Task: estimate the GGA-PBEsol result for Fe₃Co₂Ir₂In (Pmmm, no. 47).
Answer: atomic volume 13.1 A^3/atom